When Zr5GeTa2C2 in I4/mmm is calculated with HSE06 hybrid DFT (remark: doubtful: the cell and its end members may not have kept one structure), the mixing energy relative to Zr3TaC and Ge3TaC in the Pm-3m structure is -72.49 meV atom⁻¹.

We ran PET-MAD-S 1.6 (machine-learned potential) on Zr3Ge3Ta2C2 in Fmmm (remark: doubtful: the cell and its end members may not have kept one structure) and found that its mixing energy relative to Zr3TaC and Ge3TaC in the Pm-3m structure is -200.5 meV atom⁻¹.

When ZrGe5Ta2C2 in I4/mmm is calculated with r²SCAN+SOC (remark: doubtful: the cell and its end members may not have kept one structure), the mixing energy relative to Zr3TaC and Ge3TaC in the Pm-3m structure is -148.0 meV atom⁻¹.